With r²SCAN, we obtain for monoclinic La3AuC (space group C2/m) a volume dependence of the magnetic moment, ∂ln m/∂ln V of 2.76 and a bulk modulus −V(∂P/∂V) of 46.5 GPa.
Calculations on Hf4Co3Ir (space group R-3m) with r²SCAN yield a volume dependence of the magnetic moment, ∂ln m/∂ln V of 1.39 and a bulk modulus −V(∂P/∂V) of 168 GPa.
With r²SCAN, we obtain for orthorhombic VMnNiPt (space group Pmmm) a volume dependence of the magnetic moment, ∂ln m/∂ln V of 1.11 and a bulk modulus −V(∂P/∂V) of 178 GPa.
With r²SCAN, we obtain for tetragonal FeRh2Al3 (space group P4/mmm) a volume dependence of the magnetic moment, ∂ln m/∂ln V of 3.10 and a bulk modulus −V(∂P/∂V) of 159 GPa.
Calculations on tetragonal CrFeRh6 (space group P4/mmm) with r²SCAN yield a volume dependence of the magnetic moment, ∂ln m/∂ln V of 1.36 and a bulk modulus −V(∂P/∂V) of 238 GPa.
Calculations on Nb2FeIr5 (space group Amm2) with r²SCAN yield a volume dependence of the magnetic moment, ∂ln m/∂ln V of 1.13 and a bulk modulus −V(∂P/∂V) of 294 GPa.
With r²SCAN, we obtain for TaV4Fe5 (space group P4/mmm) a volume dependence of the magnetic moment, ∂ln m/∂ln V of 2.64 and a bulk modulus −V(∂P/∂V) of 128 GPa.
With r²SCAN, we obtain for monoclinic Y2CrMnSi2C (space group Cm) a volume dependence of the magnetic moment, ∂ln m/∂ln V of 1.80 and a bulk modulus −V(∂P/∂V) of 104 GPa.
With r²SCAN, we obtain for TaNbVMo (space group Imm2) a volume dependence of the magnetic moment, ∂ln m/∂ln V of 18.9 and a bulk modulus −V(∂P/∂V) of 190 GPa.
Calculations on tetragonal Sr2ZnSbO6 (space group I4/m) with r²SCAN yield a volume dependence of the magnetic moment, ∂ln m/∂ln V of 0.20 and a bulk modulus −V(∂P/∂V) of 124 GPa.
Calculations on monoclinic MnPdAu4 (space group C2/m) with r²SCAN yield a volume dependence of the magnetic moment, ∂ln m/∂ln V of 0.25 and a bulk modulus −V(∂P/∂V) of 140 GPa.
Calculations on shandite-type Co3Sn2S2 with r²SCAN yield a volume dependence of the magnetic moment, ∂ln m/∂ln V of 1.00 and a bulk modulus −V(∂P/∂V) of 112 GPa.
With r²SCAN, we obtain for orthorhombic LaYNi10 (space group Pmmm) a volume dependence of the magnetic moment, ∂ln m/∂ln V of 1.44 and a bulk modulus −V(∂P/∂V) of 154 GPa.
Calculations on orthorhombic Ca3Ni2O7 (space group Cmc2_1) with r²SCAN+U yield a volume dependence of the magnetic moment, ∂ln m/∂ln V of 7.28 and a bulk modulus −V(∂P/∂V) of 123 GPa.
With r²SCAN, we obtain for tetragonal Ti4CrSi3 (space group I4/mcm) a volume dependence of the magnetic moment, ∂ln m/∂ln V of 3.80 and a bulk modulus −V(∂P/∂V) of 141 GPa.
Calculations on NaMn7O12 (space group Im-3) with r²SCAN+U yield a volume dependence of the magnetic moment, ∂ln m/∂ln V of 0.40 and a bulk modulus −V(∂P/∂V) of 201 GPa.
Calculations on monoclinic Ti2V2Mo3 (space group C2/m) with r²SCAN yield a volume dependence of the magnetic moment, ∂ln m/∂ln V of 6.17 and a bulk modulus −V(∂P/∂V) of 165 GPa.
With r²SCAN, we obtain for Sc14ZrTi (space group Amm2) a volume dependence of the magnetic moment, ∂ln m/∂ln V of 0.80 and a bulk modulus −V(∂P/∂V) of 60.0 GPa.
Calculations on tetragonal Ti2CrCoRh2Al2 (space group P-4m2) with r²SCAN yield a volume dependence of the magnetic moment, ∂ln m/∂ln V of 1.58 and a bulk modulus −V(∂P/∂V) of 172 GPa.
Calculations on tetragonal Ho2Fe3Si5 (space group P4/mnc) with r²SCAN (remark: 4f moments left out) yield a volume dependence of the magnetic moment, ∂ln m/∂ln V of 8.18 and a bulk modulus −V(∂P/∂V) of 137 GPa.
Calculations on triclinic AgCr2O6 (space group P-1) with r²SCAN+U yield a volume dependence of the magnetic moment, ∂ln m/∂ln V of -0.18 and a bulk modulus −V(∂P/∂V) of 22.3 GPa.
Calculations on LaFeNiP2 (space group I-4m2) with r²SCAN yield a volume dependence of the magnetic moment, ∂ln m/∂ln V of 1.12 and a bulk modulus −V(∂P/∂V) of 104 GPa.
With r²SCAN, we obtain for orthorhombic Tb6Co2Ga (space group Immm) (remark: 4f moments left out) a volume dependence of the magnetic moment, ∂ln m/∂ln V of 5.38 and a bulk modulus −V(∂P/∂V) of 55.1 GPa.
With r²SCAN, we obtain for tetragonal Fe2MnGa (space group I4/mmm) a volume dependence of the magnetic moment, ∂ln m/∂ln V of 0.95 and a bulk modulus −V(∂P/∂V) of 114 GPa.